| crystal | case | method | remark | binding energy to the surface (negative if bound) [eV] |
|---|---|---|---|---|
| benzotriazole adsorbed on amorphous SiO2 with 4.1 OH per nm² | undissociated, 0.69 molecules/nm² | ωB97M-V//r2SCAN+rVV10 | the same calculation in r2SCAN+rVV10 missed its lab check; one small patch, and a learned potential made the glass; the surface is metastable, as it has a lower form | -1.43 |